Calculations on AlMe2(OiPr) adsorbed on bare amorphous InGaZnO4 (coverage 0.86 per nm², intact) with r2SCAN+rVV10 (remark: one small patch, and a learned potential made the glass) yield a shortest bond from adsorbate O to surface Zn of 1.96 Å, a shortest bond from adsorbate Al to surface O of 1.83 Å, a largest change in Al-O bond length on adsorption of 0.162 Å, a largest change in C-O bond length on adsorption of 0.041 Å and a largest change in Al-C bond length on adsorption of 0.023 Å.